{"formula": "aluminium nitride", "case": "defect pair of a Ca substitutional on Al and a Hf substitutional on Al (Ca_{Al}–Hf_{Al}), charge +1, spin 1/2, about C1 symmetry, nucleus: Al with 4 N at 1.85 to 1.94 Å, 1.94 Å from the atom with the most spin", "xc": "r2SCAN on HSE06 geometries", "²⁷Al CQ [MHz]": 8.93, "N↑ − N↓ in the atom's Voronoi cell [electrons]": -0.002}